Computed values

Task: estimate the r2SCAN+rVV10 on r2SCAN geometries result for (111) cleavage through a layer of interstitial B in Ir (No. 225) (Γ_B = 3.91 nm⁻² (1 per 4 primitive 2D cells), cell charge q = 0, cleaved between atomic planes spaced by 2.22 Å) (remark: not checked against measurements).
Answer: change in relaxed work of separation per B atom (bulk-to-surface segregation energy, negative if embrittling) -1.36 eV, relaxed (W_sep − W_sep,pure)/W_sep,pure -14.5 % and relaxed work of separation W_sep (both surfaces combined) 5.05 J/m²